DFT results

[r²SCAN] FeNb4S8 in P63/mmc: bulk modulus = 81 GPa
[r²SCAN] Al₃Co₁₄Pr₂ (011̄2) in R3̄m, #166: surface energy = 1.75 J/m²